First-principles data

We ran PBE0@PBE on a sheet of Si3H (two layers, parallel, H over Si) and found that its electron affinity (EA) is 3.15 eV.
When CoRhNi<sub>2</sub>Cu<sub>2</sub> in P3m1 (1 + 1 superlattice) is calculated with LDA (remark: doubtful: it includes the strain energy of another functional's geometry), the E<sub>form</sub> is 0.10 eV/atom.
We ran r2SCAN on anti-ThCr2Si2-type La<sub>2</sub>BiO<sub>2</sub> and found that its volume is 23.6 Å³/atom.
We ran rev-vdW-DF2 on WMoSe<sub>2</sub>S<sub>2</sub> in P-6m2 (2 + 2 superlattice) and found that its direction-averaged hole mass m<sub>h</sub> (harmonic mean) is 0.815 m₀.
We ran HSE06 on a 2D form of lead(II) selenide (two layers, turned 180°, Pb over a hollow) (remark: doubtful) and found that its VBM depth below vacuum is 6.32 eV.
When a sheet of ZrS2 (two layers, parallel, S over a deeper S) is calculated with r2SCAN, the VBM depth below vacuum is 6.69 eV.
We ran LDA on a 2D form of BiSbTe<sub>3</sub> (two layers, parallel, Te over Te) and found that its calculated E<sub>g</sub> is 0.55 eV.
When ordered PdSi<sub>0.25</sub>Ge<sub>0.75</sub> in Pm is calculated with PET-OMat-S (machine-learned potential), the bulk modulus K is 126 GPa.
When MoGeSi in Cmmm is calculated with PBEsol, the density of states within about 0.4 eV of the Fermi energy is 0.191 states/eV per atom.
We ran vdW-DF2 on a 2D form of InGaSSe (remark: doubtful) and found that its VBM depth below vacuum is 6.15 eV.
When CoIrNi<sub>2</sub>Cu<sub>4</sub> in Pm (1 + 1 superlattice) is calculated with r2SCAN, the magnetization M is 0.46 Bohr magnetons per atom.
We ran PET-OMAD-S (machine-learned potential) on Ga<sub>4</sub>P<sub>2</sub>SbAs in Cm (1 + 1 superlattice) and found that its bulk modulus K is 65 GPa.
We ran PBE+D3(BJ) on a 2D form of InSbSeTe<sub>2</sub> (two layers, turned 180°, Te over Se) and found that its bilayer binding energy is 0.393 J/m².
When Nb<sub>3</sub>Hg in Pm-3n is calculated with PBEsol, the density is 11.14 g cm⁻³, the ⟨d<sub>NN</sub>⟩ is 2.691 angstrom, the a is 5.229 angstrom and the average distance from Nb to its 14 nearest neighbors is 3.038 angstrom.
When a 2D form of gallium(II) selenide (two layers, turned 180°, Se over Se) is calculated with HSE06@PBE, the electron affinity (EA) is 3.62 eV.
When TaInSeS in Pmc2<sub>1</sub> (2 + 2 superlattice) is calculated with MACE-MPA-0 (machine-learned potential), the bulk modulus K is 47 GPa.
We ran PBEsol on ordered Mo<sub>0.5</sub>W<sub>0.5</sub>N in P3m1 (4 + 4 superlattice) and found that its density of states within about 0.4 eV of the Fermi energy is 0.378 states/eV per atom.
We ran PBE on InGaPAs in Pm and found that its volume is 25.1 Å³/atom.
We ran BLYP on SrCaCo<sub>2</sub>O<sub>4</sub> in P4/mmm (2 + 2 superlattice) and found that its magnetization M is 0.55 Bohr magnetons per atom.
When a sheet of Si (two layers, parallel, Si over Si) is calculated with LDA, the electron work function is 4.24 eV.
We ran LDA on Li<sub>2</sub>Mg<sub>2</sub>BiAs in P2<sub>1</sub>/m (2 + 2 superlattice) (remark: doubtful: it includes the strain energy of another functional's geometry) and found that its E<sub>form</sub> is -0.55 eV/atom.
When D0a MoNi<sub>3</sub> is calculated with PET-OMat-S (machine-learned potential), the E<sub>form</sub> is -0.10 eV/atom.
When a 2D form of InGaSeTe is calculated with PBE+D4 (remark: doubtful), the electron affinity (EA) is 3.69 eV.
When TiMo<sub>2</sub>RuCN in Pmm2 (2 + 2 superlattice) is calculated with r2SCAN, the volume is 11.9 Å³/atom.
We ran PET-OMat-S (machine-learned potential) on WSiC<sub>2</sub> in P6<sub>3</sub>mc and found that its Voigt–Reuss–Hill shear modulus is 88.10 GPa, its polycrystalline Young's modulus (Hill) is 232.7 GPa, its C<sub>11</sub> is 348.3 GPa, its C<sub>12</sub> is 198.8 GPa, its C<sub>13</sub> is 92.00 GPa and its C<sub>33</sub> is 480.8 GPa.
When Mg<sub>2</sub>Zn<sub>2</sub>SSe<sub>2</sub>Te in Fmm2 (1 + 1 superlattice) is calculated with HSE06@PBE, the calculated E<sub>g</sub> is 2.54 eV.
We ran rSCAN on Zr<sub>2</sub>GeSiO<sub>8</sub> in I-4 (remark: doubtful) and found that its effective mass of electrons is 2.17 m₀.
When Cd<sub>2</sub>Hg<sub>2</sub>Zn<sub>2</sub>Se<sub>3</sub>S<sub>3</sub> in Pc (2 + 2 superlattice) is calculated with PBE+D3(BJ) (remark: doubtful: it includes the strain energy of another functional's geometry), the E<sub>form</sub> is -0.51 eV/atom.
We ran SevenNet-l3i5 (machine-learned potential) on Ru<sub>2</sub>Co<sub>2</sub>Zn<sub>2</sub>SiGe in P-4m2 (1 + 1 superlattice) and found that its bulk modulus K is 194 GPa.
We ran LAK on HfVO4 in Cmmm (1 + 1 superlattice) and found that its largest single-site spin moment (m<sub>max</sub>) is 1.020 μ_B.
We ran PBE on W<sub>2</sub>VCrN<sub>4</sub> in Pmm2 (2 + 2 superlattice) and found that its density is 11.63 g cm⁻³, its ⟨d<sub>NN</sub>⟩ is 2.109 angstrom, its a is 2.804 angstrom, its lattice parameter b is 11.09 angstrom, its cell length c is 4.836 angstrom and its average distance from V to its 6 nearest neighbors is 2.118 angstrom.
We ran LAK on titanium(II) sulfide in Cmcm (remark: doubtful: the average over energy may be far from the value at the Fermi level itself, and can even change the other way) and found that its density of states within about 0.4 eV of the Fermi energy is 0.529 states/eV per atom.